Calculated properties

## Ca2BiAs (space group P4/mmm), V_{Bi}^0 center, 32-atom supercell
PBEsol results
D(E) averaged from about 0.4 eV below to about 0.4 eV above EF: 0.432 states/eV per atom